* aqueous species Ga(C7H4O3)(H2O)4⁺, octahedral, singlet, ligand bound by 1 carboxyl O and 1 phenolic O; ligand, in any protonation state: salicylate: ωB97M-V/SMD//B3LYP-D4 with no outer waters Ga partial atomic charge (IAO) 1.35 e, intrinsic atomic orbital charge on the salicylate ligand -1.27 e, mean IAO partial charge on the H₂O ligands 0.23 e, partial charge on the most positive H atom from intrinsic atomic orbital analysis 0.451 e
* aqueous species Ga(C8H4O4)(H2O)4⁺, octahedral, singlet, ligand bound by 2 carboxyl O; ligand, in any protonation state: phthalate: ωB97M-V/SMD//B3LYP-D4 with no outer waters Ga partial atomic charge (IAO) 1.35 e, intrinsic atomic orbital charge on the phthalate ligand -1.30 e, mean IAO partial charge on the H₂O ligands 0.24 e, partial charge on the most positive H atom from intrinsic atomic orbital analysis 0.452 e